DFT results

monoclinic HfO2 (space group P21/c), S on O's site, charge +4, on the O site with 3 Hf at 2.04 to 2.14 Å | DFT-r2SCAN (remark: such values missed their lab check; metastable, as the same atoms form a lower defect) | defect-induced change in the 1s binding energy of one oxygen atom 2.1 Å from the center of the defect (initial-state model, relative to the perfect crystal) 2.97 eV | defect-induced change in the 1s binding energy of one oxygen atom 2.3 Å from the center of the defect (initial-state model, relative to the perfect crystal) 1.35 eV | defect-induced change in the 1s binding energy of one oxygen atom 2.5 Å from the center of the defect (initial-state model, relative to the perfect crystal) 1.21 eV | defect-induced change in the 1s binding energy of one oxygen atom 2.6 Å from the center of the defect (initial-state model, relative to the perfect crystal) 3.24 eV | defect-induced change in the 1s binding energy of one oxygen atom 2.7 Å from the center of the defect (initial-state model, relative to the perfect crystal) 1.20 eV | initial-state ΔE_B(O 1s), defective minus perfect crystal, for a single atom 2.8 Å from the defect centre (lower signed value of 2 site types there) 0.67 eV
amorphous indium gallium zinc oxide with an atomic ratio of In:Ga:Zn = 5:1:3, Zn atom (bonded to 4 O; to 5 O without the defect; 2.51 Å from the defect) at an O vacancy (charge +2; the missing O was bonded to 2 In and 2 Zn; nearest metals In at 2.3 Å, In at 2.5 Å, Zn at 2.5 Å, Zn at 2.7 Å and Zn at 2.8 Å) | DFT-r2SCAN (remark: not checked against measurements; a learned potential made the glass; includes a lasting rearrangement of the glass; without the cell's charged background, about 0.2 eV higher per unit of positive charge; with the core hole its sign may differ) | Zn 1s binding energy shift in the initial-state approximation, relative to the Zn mean in the pristine film 0.01 eV | initial-state Zn 1s core-level binding energy shift relative to the same atom in the defect-free structure 0.21 eV
amorphous indium gallium zinc oxide with an atomic ratio of In:Ga:Zn = 2:3:1, Ga atom (bonded to 4 O at 1.83 to 1.88 Å) (the higher in coupling of 2 such), defect-free, quenched sample 8 | DFT-r2SCAN (remark: such values missed their lab check; a learned potential made the glass) | ⁷¹Ga quadrupolar coupling constant C_Q 20.5 MHz | asymmetry η_Q of the quadrupole coupling tensor 0.73
CCHCHCO* → CCHCHC* + O* on Pt(111) | rev-vdW-DF2 (remark: not checked against measurements) | reaction energy with each species adsorbed separately 0.78 eV
Ga7AlAs8 (space group F-43m, No. 216), K dopant on a Ga site, an ordered alloy, on the 24g site with 4 As neighbours at a mean 2.46 Å | DFT-HSE06 (remark: a further charge may be stable) | most positive stable charge 0.00 e | lowest stable net charge -2 e
amorphous indium gallium zinc oxide with an atomic ratio of In:Ga:Zn = 2:1:2, O atom (bonded to 2 In and 2 Zn; 3.98 Å from the defect) at an O vacancy holding one H (charge +1; as H on metal; the missing O was bonded to 2 In and 1 Ga; nearest metals In at 2.0 Å, Ga at 2.0 Å, In at 2.1 Å, Ga at 3.2 Å and Zn at 3.6 Å) | HSE06 on r²SCAN geometries (remark: such values missed their lab check; a learned potential made the glass; includes a lasting rearrangement of the glass) | electric quadrupole coupling constant C_Q of the O-17 nucleus 3.05 MHz
elementary step AlCl2I* → AlCl2* + I* on the Al/Cu-terminated θ-CuAl2(101) surface | r²SCAN+rVV10//rev-vdW-DF2 (remark: the same calculation in rev-vdW-DF2 missed its lab check) | barrier height from the adsorbed reactant to the transition state 0.11 eV | transition-state energy referenced to the vapor-phase reactant -1.80 eV
Si–Si bond scission by HF2⁻ in water for the silicon model cluster SiH2(OH)–SiH(SiH3)2, 3 further explicit waters, etchant at 1 mol/L, associative path | ωB97M-V/SMD//B3LYP-D4 (remark: this method missed its lab check) | electronic energy change from the isolated reactants to the second intermediate (bond cleaved, center bearing a new group) -35.5 kJ mol⁻¹